Computed values

At the r²SCAN level, CsSc₂ThAsTe₃ [R3m] shows a density of 6.12 g/cm³, an energy above competing phases of 23 meV/atom, a cohesive energy of 4.51 eV/atom and a states at Fermi level of 0.42 per eV per atom.

According to r2SCAN+U, Mn₈Sb₁₅AsO₃₃ [Pm] has a largest atomic moment of 4.21 μB, a magnetisation of 0.00 T and a lead of parallel spins over the best other order of -27 meV per magnetic atom.